{"formula": "Y₄Pd₁₅Sn", "sg": "No. 123", "xc": "DFT-r2SCAN", "volume-normalized absorption cross section of a small nanosphere in water (400–700 nm) [μm²/μm³]": 10, "volume-normalized absorption cross section of a small nanosphere in water (700–1350 nm) [μm²/μm³]": 5.6}
{"formula": "RbOsIrP₂", "sg": "No. 119", "xc": "DFT-r2SCAN", "volume-normalized absorption cross section of a small nanosphere in water (400–700 nm) [μm²/μm³]": 12, "volume-normalized absorption cross section of a small nanosphere in water (700–1350 nm) [μm²/μm³]": 4.1}